DFT results

Task: estimate the HSE06 on r²SCAN geometries result for an O atom (bonded to 4 Zn; 3.25 Å from the defect) at an O vacancy (charge 0; the missing O was bonded to 1 In and 3 Zn; nearest metals In at 1.9 Å, Zn at 2.0 Å, Zn at 2.5 Å, Zn at 2.6 Å and Zn at 3.3 Å) in indium zinc oxide (amorphous, 1 In per 2 Zn) (remark: such values missed their lab check; a learned potential made the glass; the structure isn't a minimum in HSE06; includes a lasting rearrangement of the glass; the sign means little, as η is near 1).
Answer: ¹⁷O quadrupole coupling constant (C_Q) -2.52 MHz

Task: estimate the r²SCAN with semicore states result for an O atom (bonded to 1 In and 3 Zn at 1.93 to 2.19 Å) in amorphous InGaZnO_x (In/Ga/Zn molar ratio 1/3/6) (defect-free, quenched sample 4) (remark: such values missed their lab check; a learned potential made the glass).
Answer: ¹⁷O quadrupole coupling constant (C_Q) -1.81 MHz

Q: What does HSE06 on r²SCAN geometries give for an O atom (neighbours Ga at 1.90 Å (which has 4 O), Ga at 1.95 Å (4 O), Zn at 2.09 Å (4 O), In at 2.27 Å (2 O); 2.98 Å from the defect) at an O vacancy holding one H (charge -1; as H on metal; the missing O was bonded to 2 In and 2 Zn; nearest metals Zn at 1.7 Å, Zn at 1.9 Å, In at 2.7 Å, In at 2.7 Å and Ga at 3.2 Å) in amorphous InGaZnO<sub>4</sub> quenched at 270 K/ps (remark: such values missed their lab check; a learned potential made the glass; metals trap two of the electrons, and in HSE06 such forms are almost never as stable as charge +1; includes a lasting rearrangement of the glass)?
A: The ¹⁷O quadrupole coupling constant (C_Q) is 2.88 MHz and the asymmetry η<sub>Q</sub> of the quadrupole coupling tensor is 0.35.

Q: What does HSE06 on r²SCAN geometries give for an O atom (bonded to 3 In; 3.36 Å from the defect) at interstitial H (charge +1; as a hydroxyl; nearest metals In at 2.3 Å, In at 2.6 Å, In at 2.7 Å, In at 2.7 Å and Ga at 3.0 Å) in amorphous InGaZnO_x (In/Ga/Zn molar ratio 2/2/1) (remark: such values missed their lab check; a learned potential made the glass; includes a lasting rearrangement of the glass)?
A: The ¹⁷O quadrupole coupling constant (C_Q) is 4.00 MHz.

Task: estimate the HSE06 on r²SCAN geometries result for an O atom (bonded to 1 In and 3 Zn at 1.92 to 2.15 Å) in amorphous InGaZnO_x (In/Ga/Zn molar ratio 3/1/1) (defect-free, quenched sample 1) (remark: such values missed their lab check; a learned potential made the glass).
Answer: ¹⁷O quadrupole coupling constant (C_Q) -3.64 MHz

Task: estimate the HSE06 on r²SCAN geometries result for an O atom (bonded to 1 Ga and 2 Zn; 3.67 Å from the defect) at interstitial H (charge +1; as a hydroxyl; nearest metals Zn at 2.2 Å, Ga at 2.4 Å, In at 2.5 Å, In at 2.8 Å and In at 2.9 Å) in amorphous In-Ga-Zn oxide (In:Ga:Zn = 5:1:3) (remark: such values missed their lab check; a learned potential made the glass).
Answer: ¹⁷O quadrupole coupling constant (C_Q) 5.52 MHz

Task: estimate the DFT-r2SCAN result for an O atom (bonded to 4 Ga at 1.88 to 2.30 Å) in amorphous In-Ga oxide (In:Ga = 1:5) (defect-free, quenched sample 1) (remark: such values missed their lab check; a learned potential made the glass).
Answer: ¹⁷O quadrupole coupling constant (C_Q) -4.06 MHz and asymmetry η<sub>Q</sub> of the quadrupole coupling tensor 0.45

Q: What does DFT-r2SCAN give for an O atom (bonded to 2 In, 1 Ga and 1 Zn; 3.75 Å from the defect) at interstitial H (charge +1; as a hydroxyl; nearest metals Zn at 2.3 Å, Zn at 2.4 Å, Zn at 2.4 Å, In at 2.5 Å and Ga at 3.0 Å) in amorphous InGaZnO_x (In/Ga/Zn molar ratio 4/2/3) (remark: such values missed their lab check; a learned potential made the glass; the sign means little, as η is near 1)?
A: The ¹⁷O quadrupole coupling constant (C_Q) is 2.72 MHz and the asymmetry η<sub>Q</sub> of the quadrupole coupling tensor is 0.92.

Task: estimate the LAK on r²SCAN geometries result for an O atom (bonded to 4 In; 3.60 Å from the defect) at interstitial H (charge -1; as a hydroxyl; nearest metals Zn at 2.6 Å, In at 2.7 Å, In at 2.8 Å, Zn at 2.9 Å and Zn at 2.9 Å) in indium zinc oxide (amorphous, 1 In per 3 Zn) (remark: such values missed their lab check; a learned potential made the glass; it may ionize in a larger cell; metals trap two of the electrons, and in HSE06 such forms are almost never as stable as charge +1; the sign means little, as η is near 1).
Answer: ¹⁷O quadrupole coupling constant (C_Q) 2.80 MHz

Task: estimate the LAK on r²SCAN geometries result for an O atom (bonded to 4 In at 2.12 to 2.40 Å) in amorphous InGaZnO_x (In/Ga/Zn molar ratio 4/1/1) (defect-free, quenched sample 3) (remark: such values missed their lab check; a learned potential made the glass).
Answer: ¹⁷O quadrupole coupling constant (C_Q) 0.87 MHz

Q: What does DFT-r2SCAN give for an O atom (bonded to 3 In at 2.04 to 2.21 Å) in am-In<sub>2</sub>O<sub>3</sub> (defect-free, quenched sample 4) (remark: such values missed their lab check; a learned potential made the glass)?
A: The ¹⁷O quadrupole coupling constant (C_Q) is -4.31 MHz and the asymmetry η<sub>Q</sub> of the quadrupole coupling tensor is 0.79.

Task: estimate the HSE06 on r²SCAN geometries result for an O atom (bonded to 2 In and 1 Ga; 3.78 Å from the defect) at interstitial H (charge +1; as a hydroxyl; nearest metals Ga at 2.5 Å, Ga at 2.6 Å, In at 2.7 Å, In at 2.8 Å and In at 2.9 Å) in indium gallium oxide (amorphous, 2 In per 1 Ga) (remark: such values missed their lab check; a learned potential made the glass).
Answer: ¹⁷O quadrupole coupling constant (C_Q) 4.74 MHz

Q: What does HSE06 on r²SCAN geometries give for an O atom (bonded to 1 In, 1 Ga and 2 Zn; 2.91 Å from the defect) at interstitial H (charge -1; as H on metal; nearest metals Zn at 1.6 Å, In at 2.0 Å, In at 2.4 Å, Zn at 2.8 Å and Ga at 3.7 Å) in amorphous InGaZnO_x (In/Ga/Zn molar ratio 2/1/1) (remark: such values missed their lab check; a learned potential made the glass; usually not the lowest form at this charge; includes a lasting rearrangement of the glass; the sign means little, as η is near 1)?
A: The ¹⁷O quadrupole coupling constant (C_Q) is -2.94 MHz.

Q: What does DFT-r2SCAN give for an O atom (bonded to 1 Ga and 3 Zn; 2.51 Å from the defect) at interstitial H (charge +1; as a hydroxyl; nearest metals Zn at 2.3 Å, Zn at 2.4 Å, Zn at 2.5 Å, Zn at 2.7 Å and Zn at 2.7 Å) in gallium zinc oxide (amorphous, 1 Ga per 5 Zn) (remark: such values missed their lab check; a learned potential made the glass; includes a lasting rearrangement of the glass)?
A: The ¹⁷O quadrupole coupling constant (C_Q) is -2.47 MHz and the asymmetry η<sub>Q</sub> of the quadrupole coupling tensor is 0.74.

Q: What does DFT-r2SCAN give for an O atom (bonded to 2 In, 1 Ga and 1 Zn; 2.48 Å from the defect) at interstitial H (charge +1; as a hydroxyl; nearest metals Zn at 2.2 Å, Ga at 2.5 Å, In at 2.6 Å, In at 2.9 Å and In at 2.9 Å) in amorphous InGaZnO_x (In/Ga/Zn molar ratio 3/1/2) (remark: such values missed their lab check; a learned potential made the glass)?
A: The ¹⁷O quadrupole coupling constant (C_Q) is 3.06 MHz and the asymmetry η<sub>Q</sub> of the quadrupole coupling tensor is 0.70.

Task: estimate the DFT-r2SCAN result for an O atom (bonded to 3 Ga at 1.81 to 2.01 Å) in gallium zinc oxide (amorphous, 5 Ga per 1 Zn) (defect-free, quenched sample 1) (remark: such values missed their lab check; a learned potential made the glass).
Answer: ¹⁷O quadrupole coupling constant (C_Q) 5.76 MHz and asymmetry η<sub>Q</sub> of the quadrupole coupling tensor 0.75